Computed values

compound  case  theory  remark  XPS chemical shift of Al 2p3/2 from the substrate component [eV]  initial-state component of the Al 2p3/2 binding energy shift with respect to the substrate line [eV]  relaxation contribution to the Al 2p3/2 chemical shift with respect to the substrate peak [eV]
amorphous Al2O3 with 7.2 F per nm²  surface Al atom (bonded to 2 F and O, and to 2 F of the adsorbate; 0.9 Å below the adsorbate-free surface's top heavy atom) beside reacted NF3 (split into NO (with O from the slab, with no bond to the surface) and 3 × F (on Al)), coverage 0.90 per nm²  r²SCAN ΔSCF on r²SCAN+rVV10 geometries  its lab check passed, but had no case like this; one small patch, and a learned potential made the glass; the surface is metastable, as it has a lower form; other products may be lower  0.86  0.30  0.56